At the DFT-PBEsol level, the (010) surface of SnGeO4 in Cmmm, orthorhombic (6.6 Å film) shows a valence band maximum below the vacuum level of 7.7 eV.
At the DFT-PBEsol level, the (11-20) surface of ZnSiN2 in R-3m, rhombohedral (5.6 Å film) shows a valence band maximum below the vacuum level of 5.3 eV.